vanadium–copper neutral-atom pair in isolation, lowest-lying state found, measured from the free-atom dissociation limit by scalar-relativistic MP2 (remark: not checked against measurements) -> pair potential V(r) at r = 1.5 Å 6.585 eV, pair potential V(r) at r = 1.6 Å 3.693 eV, pair potential V(r) at r = 1.8 Å 0.582 eV, pair potential V(r) at r = 2 Å -0.864 eV